{"formula": "Ti4ZnInC2", "sg": "#187", "xc": "HSE03", "cell volume per atom [A^3/atom]": 14.3}
{"formula": "Ga3AlP2As2", "sg": "#160", "xc": "r²SCAN+D4", "cell volume per atom [A^3/atom]": 21.3}
{"formula": "Ag2AcLaSe4", "sg": "#10", "xc": "DFT-PBEsol", "aggregate shear-wave velocity V_S [km/s]": 1.448, "θ_D^el [K]": 165.7}
{"formula": "paramontroseite vanadium dioxide", "case": "+2.4% biaxial strain in the (010) plane", "xc": "SevenNet-0 (machine-learned potential)", "total energy per atom referenced to zero strain [meV per atom]": 2.478, "average in-plane normal stress (+ tensile, − compressive) [GPa]": 0.542}